First-principles data

| Formula | Symmetry | Case | Functional | Remark | ΔE_sub [eV] |
|---|---|---|---|---|---|
| Al2Ti | I41/amd, no. 141 | point defect W_Ti, substitution level 1/8 | PET-MAD-S 1.6 (machine-learned potential) | - | 1.11 |
| GaInNAs | Pmc21, no. 26 | point defect O_N, substitution level 1/8 | LDA | doubtful: it includes the strain energy of another functional's geometry | -1.90 |
| Zn2CoMn | P4mm, no. 99 | point defect Li_Zn (next to 4 Co and 8 Zn), substitution level 1/16 | PBEsol | doubtful: it relaxed to a cell whose proportions differ from the given one's by over 8% | 0.01 |
| antiperovskite SnSr3O | - | point defect Si_Sn, substitution level 1/7 | r²SCAN | - | 1.16 |
| Ge4Si5C3 | P3m1, no. 156 | point defect Sb_Ge (site 1 of 4), substitution level 1/12 | r²SCAN | - | 0.75 |
| Hf6RuGa2 | P-62m | Cd substituting for Ga, 1 in 6 | r²SCAN+SOC | doubtful | 1.56 |
| NaHS (sodium hydrosulfide) | R3m, no. 160 | point defect Te_S, substitution level 1/12 | r²SCAN | - | 1.28 |
| Cu3AsS4 | Pmn21 | Co substituting for As, 1 in 4 | MACE-MPA-0 (machine-learned potential) | - | -0.17 |